InGaZnO$_4$ (amorphous, low density, 5.24 g/cm³), interstitial H (charge 0; as H on metal; nearest metals Zn at 1.8 Å, In at 2.4 Å, Zn at 2.6 Å, In at 2.7 Å and Zn at 2.8 Å) / r²SCAN (remark: not checked against measurements; a learned potential made the glass; the structure isn't a minimum in HSE06; this form is never the stable one in HSE06) / rms EPR linewidth ΔB$_{rms}$ (whole pattern, In, Ga and H hyperfine structure): 18.5 mT / overall ESR hyperfine broadening from In, Ga and H nuclei (standard deviation σ, single dominant nucleus excluded): 11.2 mT / spin-density participation ratio normalised to a cell of about 170 atoms: 0.037